First-principles data

compound  symmetry  system  functional  remark  result
(2×1)-O phase on Mo(110), with half a monolayer of O in threefold hollow sites  -  one impact of a neutral 25 eV Kr atom, incident along the normal, aimed at a point 0.1 Å from the highest Mo atom, on a line that passes 1.77 Å from O 1.1 Å above the top and 1.78 Å from O 1.1 Å above the top, slab at 0 K, at the moment of the greatest force on the projectile  r²SCAN+rVV10 on r²SCAN geometries  not checked against measurements; one trajectory, not a mean  potential energy relative to the slab at rest and the projectile at infinity 14.52 eV
a single Pt adatom on monolayer MoS2 under 1.5% of biaxial tension  -  -  transition-state theory on rev-vdW-DF2 with r²SCAN+rVV10's prefactor  the same calculation in r2SCAN+rVV10 missed its lab check on barriers  rate constant k_hop(25 °C) per path, easiest direction 69 s⁻¹; rate constant k_hop(100 °C) per path, easiest direction 9400 s⁻¹; rate constant k_hop(250 °C) per path, easiest direction 2.6e+06 s⁻¹; rate constant k_hop(400 °C) per path, easiest direction 5.7e+07 s⁻¹
a free-standing (001) film of 6 cation layers cut from polar orthorhombic (Pca21) ZrO2  -  polar axis c, 1×2 cell, with 2 × (OH⁻ added on the positive face and H⁺ added on the negative face), doped with 1 Hf for Zr per 53 Å² cell, dopants in the middle layers  one-shot HSE06 on r²SCAN+rVV10 orbitals and geometries  not checked against measurements  solution energy (taking up monoclinic HfO2 and giving off monoclinic ZrO2) 0.008 eV per Hf
SrF2 (111)  -  reaction SrBr* + F* + HBr(g) → SrBr2* + HF(g) at a top Sr atom (originally bonded to 7 F), 1.29 nm² cell  rev-vdW-DF2//r²SCAN+rVV10  not checked against measurements; a state may be metastable  reaction energy of the ligand's uptake -0.06 eV
H-covered InP(001)-2×2  -  neutral Se atom on P's site, one H on each dimer, 1.39 nm² cell  r²SCAN+rVV10  this method missed its lab check; includes a rearrangement of the surface  segregation energy from the ninth atomic layer to the top atomic layer (a covered site) (negative if favourable) -0.02 eV
monoclinic HfO2  P21/c  Si on Hf's site next to Y on Hf's site, charge 0, spin 1/2, about C1 symmetry, nucleus: O with 3 Hf at 2.05 to 2.13 Å, 2.72 Å from the atom with the most spin  DFT-HSE06  a lower, rearranged state exists  ¹⁷O isotropic hyperfine coupling constant -3.71 MHz; anisotropic ¹⁷O hyperfine coupling constant b (A∥ = a + 2b) -2.87 MHz; ¹⁷O nuclear quadrupole coupling e²Qq/h -0.73 MHz; ηQ 0.75; Voronoi atomic spin population ρ 0.015 electrons; integrated s spin density inside the atomic PAW sphere 0.001 electrons
monoclinic ZrO2  P21/c  complex formed by Y at the Zr position and Y at the Zr position, charge -1, spin 1/2, about C1 symmetry, nucleus: Y with 7 O at 2.18 to 2.34 Å, part of the defect, 2.34 Å from the atom with the most spin  DFT-HSE06  this charge is never the stable one; the isotropic part lacks core polarization  isotropic HFCC of ⁸⁹Y 4.34 MHz; anisotropic ⁸⁹Y hyperfine parameter b (A∥ = a + 2b) 0.14 MHz
the reaction NiO(iPr-dad)* → Ni(iPr-dad)* + O* on Ni(111)  -  iPr-dad: 1,4-diisopropyl-1,4-diazabutadiene  rev-vdW-DF2  this method missed its lab check; the saddle has no imaginary mode on a rigid slab  transition-state energy relative to the adsorbed reactant 0.46 eV
the gas-phase protolysis YCp3 + HCl → YCp2Cl + CpH  -  -  transition-state theory with Eckart tunneling on r²SCAN-D4//ωB97X-D3(BJ)  the same calculation in ωB97M-V missed its lab check on rates; overstated, as the saddle lies below the reactants  base-10 logarithm of the limiting high-pressure rate constant k∞ in cm³ molecule⁻¹ s⁻¹ at 100 °C -9.6; base-10 logarithm of the limiting high-pressure rate constant k∞ in cm³ molecule⁻¹ s⁻¹ at 200 °C -10.1; base-10 logarithm of the limiting high-pressure rate constant k∞ in cm³ molecule⁻¹ s⁻¹ at 300 °C -10.4; base-10 logarithm of the limiting high-pressure rate constant k∞ in cm³ molecule⁻¹ s⁻¹ at 400 °C -10.7
wurtzite AlN  P63mc  complex formed by a native N interstitial and Sc at the Al position, charge +2, spin 1/2, about Cs symmetry, nucleus: Al with 4 N at 1.83 to 1.93 Å, 1.93 Å from the atom with the most spin, mean of 2 alike  r²SCAN on HSE06 geometries  the isotropic part lacks core polarization  isotropic hyperfine parameter a for ²⁷Al 30.1 MHz; b(²⁷Al) = (A∥ − A_iso)/2 7.60 MHz
o-Hf0.5Zr0.5O2 (Pca2_1) anion-doped with S on 1.56% of the anion sublattice  -  stress-free, one quasi-random Hf16Zr16O63S cell  DFT (LDA)  not checked against measurements  unit-cell edge length a 5.214 Å; lattice constant b 5.016 Å; c lattice parameter 5.019 Å
first intermediate in the aqueous cleavage of the Si-O bond of Si(OH)F2-OSi(OH)3 (a cluster model of SiO2) by OH⁻ with N(CH3)4⁺  -  3 further explicit waters, etchant at 1 mol/L, its parts already together, associative path; at this point: adduct  ωB97M-V/SMD//B3LYP-D4  -  Wiberg bond index (WBI) for the Si-O bond to the departing group 0.70; IAO charge on the central Si atom 1.97 e; leaving O atom charge (IAO) -1.03 e
a-SiOCN containing 11 at.% H (Si40O40N18C10H14 cell)  -  reaction Si-C + H2S → Si-SH + H-C of one molecule with one Si-C bond, at one 1.88 Å bond picked as typical, with the attacked Si bonded to 2 O, 1 N and 1 C, and the leaving C to 2 H and 2 Si at angles of 106°, 106° and 129° to the bond, at the transition state  r²SCAN+rVV10  the glass is a bond-switching model  partial-Hessian imaginary frequency (remaining host atoms fixed) 774 1/cm; interatomic distance from the attacked Si center to the leaving-group C 2.19 Å; Si–S distance (attacked atom to the molecule's S) 2.62 Å; internuclear distance r from the transferred H to the S of the attacking molecule 1.74 Å; interatomic distance between the departing C and the migrating H 1.28 Å
Ni–ligand bond scission in Ni(CH3C(CH2)CH3)* forming Ni* and CH3C(CH2)CH3* on NiAl(100) with Al termination  -  -  optB88-vdW//rev-vdW-DF2  this method puts whole depositions too far uphill  ΔrE for separately adsorbed species -0.12 eV
4H-SiC  -  complex formed by the F interstitial and B at the Si position, 4H polytype, charge -1, spin 1/2, on the quasi-cubic site of Si, about C1 symmetry, nucleus: C with 4 Si at 1.88 to 1.91 Å, 3.31 Å from the atom with the most spin  DD-PBE0 on HSE06 geometries  this charge is never the stable one  A_iso(¹³C) 23.9 MHz; dipolar part of the ¹³C hyperfine interaction, (A∥ − A_iso)/2 2.68 MHz; Voronoi atomic spin population ρ 0.026 electrons
gaseous PH(NEt2)2  -  name: bis(diethylamino)phosphine  ωB97M-V without VV10//ωB97X-D3(BJ)  not checked against measurements  mean static electronic polarizability volume α′ 21.3 Å^3
a free-standing (001) film of 6 cation layers cut from polar orthorhombic (Pca21) Hf0.5Zr0.5O2  -  polar axis c, Hf and Zr in alternate planes, 1×2 cell, with 2 × (OH⁻ added on the positive face and H⁺ added on the negative face), doped with 2 Nd for Hf and 1 O vacancy per 53 Å² cell, dopants in the middle layers  r²SCAN on r²SCAN+rVV10 geometries  not checked against measurements; the doped film is only metastable; includes a rearrangement of a face  solution energy of Nd taking up hexagonal Nd2O3 and giving off monoclinic HfO2 -0.003 eV per Nd
clean GaN(10-10)  -  surface Ga atom (bonded to 3 N, and to Cl of the adsorbate; 0.1 Å below the adsorbate-free surface's top heavy atom) beside intact adsorbed SiMe3Cl, coverage 1.01 per nm²  r²SCAN+rVV10  at best metastable, as a reacted form is lower  length of the shortest gallium–nitrogen bond 1.84 Å; distance from Ga to its farthest bonded N neighbor 1.92 Å; Ga–Cl bond length to the adsorbate 2.52 Å
amorphous As2Se3  -  reaction Se-Se + H2O → Se-OH + H-Se of one molecule with one Se-Se bond, at one 2.36 Å bond picked for a low product, with the attacked Se bonded to 1 Se and 1 As, and the leaving Se to 1 Se and 1 As at an angle of 108° to the bond, with the molecule beside it, before it reacts  r²SCAN+rVV10  a learned potential made the glass  Se(attacked)–Se(leaving) distance 2.36 Å; Se–O distance (attacked atom to the molecule's O) 4.18 Å; internuclear distance r from the transferred H to the O of the attacking molecule 0.97 Å; interatomic distance between the departing Se and the migrating H 5.54 Å
a-In–Ga–Zn–O with cation ratio In:Ga:Zn = 1:1:4  -  O atom (bonded to 2 In and 2 Zn; 3.00 Å from the defect) (the lower in shift of 2 such) at an O vacancy holding one H (charge +1; as H on metal; the missing O was bonded to 2 In and 2 Zn; nearest metals In at 1.9 Å, Zn at 2.0 Å, Zn at 2.2 Å, In at 3.0 Å and Ga at 3.0 Å)  DFT-r2SCAN  not checked against measurements; a learned potential made the glass; without the cell's charged background, about 0.2 eV higher per unit of positive charge; with the core hole its sign may differ  initial-state O 1s core-level binding energy shift relative to the O average in the defect-free film -0.32 eV; initial-state ΔBE(O 1s) vs. the same atom without the defect 0.02 eV
hexagonal La2O3  P-3m1  Pd migration by the interstitial mechanism, path: the lowest for long-range travel within one plane, charge 0  DFT-PBEsol  a rival form or path lies close; not checked against measurements  lowest eigenvalue of the saddle-point elastic dipole tensor relative to the orientation-averaged ground state (positive for lattice expansion) -4.3 eV; intermediate principal component of the activation elastic dipole, saddle point minus orientation-averaged ground state (positive if it expands the crystal) -4.1 eV; largest eigenvalue of ΔPij = Pij(saddle) − ⟨Pij(ground state)⟩ averaged over orientations (positive for lattice expansion) -0.2 eV
SiO2(101) (α-cristobalite, 4.9 single silanols/nm²)  -  band of the O-H stretch of weakly hydrogen-bonded OH bonded to Si (the higher in wavenumber of 2 such; 2 modes per cell) at the reacting site before the step O-H* + Hf(OEt)4 → O-Hf(OEt)3* + EtOH, 1.6 nm² cell  rev-vdW-DF2  -  bond length averaged over the stretching bonds 0.976 Å
H_i near the SiO2/GaN(1-100) interface  -  5.3 Å into the GaN from interface 1, bonded to 1 N at charge +1, bonded to 3 Ga at charge -1  DFT-HSE06  one site in one model; a metastable level; this method missed its lab check  (0/-1) charge transition level above the VBM of GaN 1.92 eV; CTL (0/-1) depth below the GaN CBM 1.29 eV; (0/-1) charge transition level above the a-SiO2 VBM 2.81 eV; thermodynamic transition level (0/-1), energy below the conduction band minimum of amorphous SiO2 4.66 eV
the reaction ZrBr4* + Al* → ZrBr3* + AlBr* on Al-terminated D023-ZrAl3(110)  -  -  r²SCAN+rVV10//rev-vdW-DF2  the same calculation in rev-vdW-DF2 missed its lab check; the saddle is only one stage's, and another may be higher; the barrier may be too low, as DFT didn't follow the whole path; DFT didn't follow the whole path  reaction barrier referenced to the separately adsorbed reactants 1.03 eV
Ru2Al3  I4/mmm  vacancy-mediated migration of Os, on Ru's site, paired with a vacancy of Ru  DFT-r2SCAN  this method missed its lab check; an upper bound  Ea for diffusion at constant cv 3.30 eV
a single Mn adatom on Pt(111)  -  -  r²SCAN+rVV10  this method missed its lab check on metal adatoms; the program warned about an electronic state  atomic adsorption energy with respect to the isolated atom (negative means binding) -4.276 eV
BN  F-43m  complex formed by a vacancy on the B sublattice and C at the N position, charge 0, spin 1, about C3v symmetry, nucleus: B with 4 N at 1.56 Å, 2.89 Å from the atom with the most spin, mean of 3 alike  DFT-HSE06  in a test radical the isotropic part was over 25% off the all-electron value  principal ¹¹B hyperfine coupling constant of smallest magnitude -0.27 MHz; principal ¹¹B hyperfine coupling constant with the second-largest absolute value -1.36 MHz; ¹¹B hyperfine tensor eigenvalue of largest magnitude -1.57 MHz; core contribution to A_iso(¹¹B) 0.12 MHz
reaction Ir(acac)(CO)2* → Ir(CH3C(O)CC(CH3)O)(CO)2* + H* on Ir(211) precovered with 1.6 acac per nm²  -  1.82 nm² cell, acac: acetylacetonate  r²SCAN+rVV10//rev-vdW-DF2  the same calculation in rev-vdW-DF2 missed its lab check on clean surfaces' barriers; the layer rearranges into a higher form than its reference, and a lower one may exist; the layer has a lower arrangement that the search missed; the search may have missed a lower arrangement of the layer  transition-state energy relative to the adsorbed reactant 0.43 eV
clean Ru(0001)  -  band of the antisymmetric Ti-N stretch of N bonded to two C, Ru and Ti (mixed with the skeletal bend at N bonded to two C, Ru and Ti; one mode per cell) at the reacting site after the step Ti(NMe2)4 → Ti(NMe2)3* + NMe2*, 1.0 nm² cell  r²SCAN+rVV10  not checked against measurements; the product may have lower forms  IIR per cell (E ⊥ surface) 0.3 km/mol
monoclinic Ga2O3  -  Zn at the Ga position, on the Ga site with 4 O neighbours at a mean 1.84 Å, net spin 1 μB at charge 0 and 0 μB at charge -1, in a metastable form at charge -1  DFT-r2SCAN  such barriers missed their lab check, and real ones can be far lower  classical electron capture barrier at charge 0 from the configuration coordinate diagram 1.66 eV
diffusion of the pair of substitutional Cl and a vacancy on N sites along the Σ7 (21-30) twin boundary in WC-type TaN  -  -  DFT-r2SCAN  not checked against measurements  migration barrier Em, [0001] direction 3.88 eV; migration barrier Em, [4-510] direction 6.47 eV
amorphous In-Ga oxide (In:Ga = 2:1)  -  Ga atom (bonded to 4 O at 1.82 to 1.92 Å), defect-free, quenched sample 7  r²SCAN with semicore states  such values missed their lab check; a learned potential made the glass  gallium-71 quadrupolar coupling C_Q 24.0 MHz